First-principles data

trigonal CdSb₂O₆ (space group P-31m)
functional: hybrid DFT (HSE06)
calculated least direct gap: 3.97 eV
density: 6.47 g/cm³
energy above competing phases: -66 meV/atom

FeSi-type OsSi (space group P2₁3)
functional: hybrid DFT (HSE06)
calculated least direct gap: 1.20 eV
calculated band gap with spin-orbit coupling: 0.76 eV
experiment: band gap = 0.34 eV (cubic FeSi type, 300 K)